{"formula": "RbLi2NbS4", "sg": "I-42m", "xc": "r²SCAN+rVV10", "magnitude of e²qQ/h at the Li site [MHz]": 0.149, "highest ν_NQR(Li) [MHz]": 0.074, "niobium electric field gradient (V_zz) [×10²¹ V/m²]": -3.81, "quadrupole asymmetry parameter for niobium": 0.00, "magnitude of e²qQ/h at the Nb site [MHz]": 29.5, "highest ν_NQR(Nb) [MHz]": 4.92}
{"formula": "orthorhombic RbCuMgS₂", "sg": "Cmme, no. 67", "xc": "r²SCAN+rVV10", "magnitude of e²qQ/h at the Cu site [MHz]": 60.0, "highest ν_NQR(Cu) [MHz]": 30.6, "magnesium electric field gradient (V_zz) [×10²¹ V/m²]": 0.82, "quadrupole asymmetry parameter for magnesium": 0.36, "magnitude of e²qQ/h at the Mg site [MHz]": 3.96, "highest ν_NQR(Mg) [MHz]": 1.16}